Computed values

crystal & space group & system & functional & remark & highest optical phonon frequency at Γ [1/cm] \\
\hline
Al7In & P4/mmm, No. 123 & - & PET-OMat-S (machine-learned potential) & without LO-TO splitting & 288 \\
MgZn2Te3 & Imm2 & - & PBEsol & without LO-TO splitting & 260 \\
TaRuN2 & P-6m2 & - & PET-OMat-S (machine-learned potential) & without LO-TO splitting & 577 \\
calcite-type gallium orthoborate & R-3c, No. 167 & - & CHGNet 0.3.0 (machine-learned potential) & without LO-TO splitting & 1086 \\
NiAgW2 & Pmmm, No. 47 & - & EAM (force field) & without LO-TO splitting & 195 \\
WSeTe & - & 2D sheet, +2.25% uniaxial strain along the shortest lattice vector, other dimensions fixed & PBEsol & without LO-TO splitting & 280 \\
Al2ScLaO6 & Imm2, No. 44 & - & PBE & without LO-TO splitting & 723 \\
LiNi & Pm-3m, No. 221 & - & PBEsol & without LO-TO splitting & 453 \\